Simulation summary

1. Cs4Ga2Se5 (space group P-1), at 300 K: r2SCAN+rVV10 median phonon mean free path for heat conduction 11 nm, median speed of heat-carrying phonons 1.4 km/s, median heat-carrier lifetime 7.0 ps